Q: What does r2SCAN + T-matrix and Boltzmann transport give for the point defect Zn_Ga in beta-Ga2O3 (space group #12) (Ga(tet) site, charge state -1, excluding phonon-carrier scattering, isotropic average) (remark: this method missed its lab check on dopants that give free carriers; the defect's scattering is probably a little low)?
A: The critical defect concentration for a 10% drop in κL at 300 K is 2.1e+20 cm⁻³.

Task: estimate the CCSD(T)//ωB97X-D3(BJ) result for the gas-phase dissociation GaH3(thf) → GaH2(thf) + H (thf: tetrahydrofuran) (remark: not checked against measurements).
Answer: bond dissociation energy D_0 3.57 eV

Task: estimate the RPBE//r2SCAN+rVV10 result for the etch step (*O)3SiF + PF3(g) → (*O)2SiF2 + *OPF2 (PF3 breaking the Si-O back bond) on amorphous SiO2 with a surface OH density of 4.1 nm⁻² (Si center, neighbors before reaction F (1.58 Å), O (1.60 Å), O (1.61 Å) and O (1.63 Å), scission of the 1.63 Å bond, 1.45 nm² cell) (remark: r2SCAN+rVV10 missed its lab check on barriers; one patch of a glass that a learned potential made; one site of one small amorphous model; the reference surface relaxed to a lower form; the surface is metastable, as it has a lower form).
Answer: activation barrier relative to the adsorbed reactants 2.21 eV, transition-state energy minus the sum of the isolated reactant energies 2.50 eV, back-reaction barrier 3.20 eV and overall energy barrier (largest rise from any state to a later one) 2.50 eV

Task: estimate the PBE0-D3(BJ) result for gaseous WCl5(NMe2).
Answer: shortest W-Cl distance, centre to ligand 2.304 Å, longest W–Cl distance from central atom to ligand 2.319 Å, distance from the central W to the ligand N atom 1.934 Å, IAO atomic charge at the W centre 1.40 e and central-atom W charge from Bader charge analysis 2.62 e